First-principles data

* a-In–Ga–Zn–O with cation ratio In:Ga:Zn = 3:2:1, O atom (bonded to 1 In and 2 Ga; 2.62 Å from the defect) at an O vacancy holding one H (charge +1; as H on metal; the missing O was bonded to 3 In and 1 Ga; nearest metals In at 2.1 Å, In at 2.3 Å, In at 2.3 Å, Ga at 2.4 Å and Ga at 3.7 Å): r²SCAN (remark: such values missed their lab check; a learned potential made the glass) electric quadrupole coupling constant C_Q of the O-17 nucleus 5.12 MHz, electric field gradient asymmetry parameter 0.75